DFT results

[DD-PBE0 on HSE06 geometries] rutile O2Sn, substitutional cobalt on the tin site, charge +1, spin 1, about C2v symmetry, nucleus: Sn with 6 O at 2.05 to 2.11 Å, 3.7 Å from the atom with the most spin, mean of 4 alike (remark: the ground state is unsure; the isotropic part lacks core polarization): isotropic ¹¹⁹Sn hyperfine coupling constant A_iso = -9.73 MHz, A_dip(¹¹⁹Sn) (A∥ = A_iso + 2A_dip) = -0.23 MHz